First-principles data

Compound, System, Functional, Remark, ν_anh (Morse estimate) [cm-1]
"hydroxylated hexagonal La2O3(0001), with 10.0 OH per nm²", "band of the O-H stretch of hydrogen-bonded OH bonded to Hf and two La (one mode per cell) at the reacting site before the step O-HfCl3* + H2O → O-HfCl2(OH)* + HCl (earlier: HfCl4 binds at O-H and loses Cl as HCl), 1.2 nm² cell", r2SCAN+rVV10, such values missed their lab check in r2SCAN+rVV10; one of several forms of this termination; rough for a hydrogen-bonded group, 3404
(101) surface of α-cristobalite SiO2 with 4.9 Q³ silanols/nm², "band of the O-H stretch of weakly hydrogen-bonded OH bonded to Si (the lower in wavenumber of 2 such; one mode per cell) at the reacting site before the step Al-O-H* + HfCl4 → Al-O-HfCl3* + HCl (earlier: AlMe3 monomer binds at O-H and loses Me as CH4, then H2O replaces the grafted group's Me with OH, releasing CH4 (twice)), 1.6 nm² cell", r2SCAN+rVV10, such values missed their lab check in r2SCAN+rVV10; rough for a hydrogen-bonded group, 3509
"hydroxylated α-Al2O3(0001), with 15.3 bridging OH per nm²", "band of the O-H stretch of weakly hydrogen-bonded OH bonded to two Al (the higher in wavenumber of 2 such; one mode per cell) at the reacting site after the step O-SiMe3* + Al2Me6 → O-Al2Me5* + SiMe4 (earlier: SiMe3(NMe2) binds at O-H and loses NMe2 as HNMe2), 1.4 nm² cell", r2SCAN+rVV10, such values missed their lab check in r2SCAN+rVV10; the product may have lower forms; rough for a hydrogen-bonded group, 3673
(0001) surface of β-Si3N4 bearing 6.0 NH2 and 6.0 NH per square nanometer, "band of the antisymmetric N-H stretch of weakly hydrogen-bonded NH2 bonded to Hf and Si (the lower in wavenumber of 2 such; one mode per cell) at the reacting site after the step N-HfCl2(NH2)* + NH3 → N-HfCl(NH2)2* + HCl (earlier: HfCl4 binds at N-H and loses Cl as HCl, then NH3 replaces the grafted group's Cl with NH2, releasing HCl), 1.5 nm² cell", r2SCAN+rVV10, such values missed their lab check in r2SCAN+rVV10; the product may have lower forms; rough for a hydrogen-bonded group, 3361